crystal & system & functional & remark & highest harmonic wavenumber of H [cm-1] & Bader charge of H [e] \\
\hline
hydrogen interstitial (H_i) in a-InGaZnO4 quenched at a rate of 3 K/ps & q = -1, d(H–Ga) = 1.58 Å, d(H–Zn) = 2.04 Å, d_min(H···O) = 2.35 Å & DFT (r2SCAN) & a learned potential made the glass; this method's wavenumbers just missed their lab check & 1760 & -0.42 \\
substitutional hydrogen on an oxygen site, H_O, in amorphous indium gallium zinc oxide (In:Ga:Zn = 3:2:1) & q = -1, d(H–Ga) = 1.57 Å, d(H–Zn) = 1.88 Å, d_min(H···O) = 2.42 Å & DFT (r2SCAN) & a learned potential made the glass; this method's wavenumbers just missed their lab check & 1908 & -0.43 \\
substitutional hydrogen on an oxygen site, H_O, in amorphous indium gallium zinc oxide (In:Ga:Zn = 1:2:1) & charge: -1, H–Ga bonds: 1.65 Å and 1.80 Å, nearest O to H: 2.61 Å & DFT (r2SCAN) & a learned potential made the glass; this method's wavenumbers just missed their lab check & 1639 & -0.46 \\
a-In-Ga-Zn-O (In:Ga:Zn = 1:1:4) containing an H_i defect & in charge state -1, with hydrogen bound to three zinc atoms (1.67, 1.75, 2.17 Å) and 2.34 Å from the nearest oxygen & DFT (r2SCAN) & a learned potential made the glass; this method's wavenumbers just missed their lab check & 1392 & -0.43 \\
an O vacancy holding one H in amorphous In-Zn oxide (In:Zn = 2:1) & charge +1, with H bonded to In at 1.88 Å, In at 1.95 Å, and 2.62 Å from the nearest O & DFT (r2SCAN) & a learned potential made the glass; this method's wavenumbers just missed their lab check & 1407 & -0.45 \\
substitutional hydrogen on an oxygen site, H_O, in amorphous indium gallium zinc oxide (In:Ga:Zn = 10:1:1) & charge: +1, H–In bonds: 1.92 Å and 2.15 Å, nearest O to H: 2.70 Å & DFT (r2SCAN) & a learned potential made the glass; this method's wavenumbers just missed their lab check & 1183 & -0.47 \\
interstitial H in amorphous In-Ga oxide (In:Ga = 1:1) & charge -1, with H bonded to Ga at 1.70 Å, In at 2.00 Å, and 2.48 Å from the nearest O & DFT (r2SCAN) & a learned potential made the glass; this method's wavenumbers just missed their lab check & 1570 & -0.49 \\
a-In-Ga-Zn-O (In:Ga:Zn = 2:1:1) containing an H_i defect & q = -1, d(H–Ga) = 1.76 Å, d(H–In) = 2.08 Å, d_min(H···O) = 2.53 Å & DFT (r2SCAN) & a learned potential made the glass; this method's wavenumbers just missed their lab check & 1327 & -0.51 \\